Task: estimate the LDA result for CuTiZr2 in P4/mmm, #123.
Answer: calculated energy gap 0.00 eV